First-principles data

Task: estimate the DFT-r2SCAN result for rhombohedral C3Hf4Hg4 (R-3m, no. 166).
Answer: weighted surface energy of the Wulff shape 0.87 J/m², Wulff area ratio A_{hkl}/A_total for the dominant form 53 %, flatness of the Wulff construction 2.55, elongation of the Wulff shape 1 and formation energy ΔE_f for a 5 nm crystallite -0.507 eV/atom

Q: What does DFT-r2SCAN give for monoclinic hafnium(IV) nitride (C2/m, no. 12)?
A: The weighted surface energy of the Wulff shape is 1.40 J/m², the Wulff area ratio A_{hkl}/A_total for the dominant form is 47 %, the flatness of the Wulff construction is 1.16, the elongation of the Wulff shape is 1.11, the particle sphericity from the Wulff construction is 0.85 and the formation energy ΔE_f for a 5 nm crystallite is -1.712 eV/atom.

Q: What does DFT-PBE give for tetragonal BaScSn (I4/mmm, no. 139) (face: (0 0 1))?
A: The weighted surface energy of the Wulff shape is 0.42 J/m², the Wulff area ratio A_{hkl}/A_total for the dominant form is 57 %, the flatness of the Wulff construction is 3.01, the elongation of the Wulff shape is 1, the particle sphericity from the Wulff construction is 0.75 and the formation energy ΔE_f for a 5 nm crystallite is -0.422 eV/atom.

Task: estimate the DFT-r2SCAN result for hexagonal Co4IPr2Th (P-6m2, no. 187).
Answer: weighted surface energy of the Wulff shape 0.72 J/m², Wulff area ratio A_{hkl}/A_total for the dominant form 53 % and elongation of the Wulff shape 1

Task: estimate the DFT-r2SCAN result for rutile MgF2 (P42/mnm).
Answer: weighted surface energy of the Wulff shape 0.85 J/m², Wulff area ratio A_{hkl}/A_total for the dominant form 46 %, flatness of the Wulff construction 1, elongation of the Wulff shape 1.1, particle sphericity from the Wulff construction 0.92 and formation energy ΔE_f for a 5 nm crystallite -3.760 eV/atom

Task: estimate the DFT-r2SCAN result for trigonal AlF6LiZn (P312, no. 149).
Answer: weighted surface energy of the Wulff shape 0.49 J/m², flatness of the Wulff construction 2.42 and elongation of the Wulff shape 1

Task: estimate the DFT-r2SCAN result for BaSrO2 (P4/nmm).
Answer: weighted surface energy of the Wulff shape 0.37 J/m², Wulff area ratio A_{hkl}/A_total for the dominant form 55 %, flatness of the Wulff construction 1.52, elongation of the Wulff shape 1, particle sphericity from the Wulff construction 0.79 and formation energy ΔE_f for a 5 nm crystallite -2.772 eV/atom

Q: What does DFT-r2SCAN give for rock-salt barium oxide (Fm-3m, no. 225)?
A: The weighted surface energy of the Wulff shape is 0.39 J/m², the Wulff area ratio A_{hkl}/A_total for the dominant form is 100 %, the flatness of the Wulff construction is 1, the elongation of the Wulff shape is 1, the particle sphericity from the Wulff construction is 0.81 and the formation energy ΔE_f for a 5 nm crystallite is -2.681 eV/atom.

Q: What does DFT-r2SCAN give for monoclinic P6S2Si7 (P2/m, no. 10)?
A: The weighted surface energy of the Wulff shape is 0.44 J/m², the Wulff area ratio A_{hkl}/A_total for the dominant form is 37 %, the flatness of the Wulff construction is 1.37, the elongation of the Wulff shape is 2.2, the particle sphericity from the Wulff construction is 0.80 and the formation energy ΔE_f for a 5 nm crystallite is -0.145 eV/atom.

Q: What does DFT-r2SCAN give for hexagonal OSeSrZn (P6_3mc, no. 186)?
A: The weighted surface energy of the Wulff shape is 0.65 J/m², the flatness of the Wulff construction is 1 and the formation energy ΔE_f for a 5 nm crystallite is -1.883 eV/atom.

Q: What does DFT-r2SCAN give for orthorhombic AlCu4Er (Cmmm, no. 65)?
A: The weighted surface energy of the Wulff shape is 1.65 J/m², the Wulff area ratio A_{hkl}/A_total for the dominant form is 28 %, the flatness of the Wulff construction is 1.02, the elongation of the Wulff shape is 1.07, the particle sphericity from the Wulff construction is 0.96 and the formation energy ΔE_f for a 5 nm crystallite is -0.153 eV/atom.

Task: estimate the r²SCAN+rVV10 result for tetragonal LaSbSrTe (P4/mmm, no. 123) (face: (0 0 1)).
Answer: weighted surface energy of the Wulff shape 0.54 J/m², Wulff area ratio A_{hkl}/A_total for the dominant form 66 %, flatness of the Wulff construction 1.04, elongation of the Wulff shape 1, particle sphericity from the Wulff construction 0.81 and formation energy ΔE_f for a 5 nm crystallite -1.553 eV/atom